{"formula": "ZnGaSi2P4", "sg": "#1", "xc": "r²SCAN+rVV10", "volume [Å³/atom]": 19}
{"formula": "AgAlTi2O6", "sg": "C2/m", "xc": "DFT (r2SCAN)", "volume [Å³/atom]": 11}
{"formula": "Ba3Mn3O7", "sg": "C2/c", "xc": "DFT (r2SCAN)", "volume [Å³/atom]": 15}
{"formula": "CsRb2AuPb3Sn", "sg": "#31", "xc": "r²SCAN+rVV10", "volume [Å³/atom]": 40}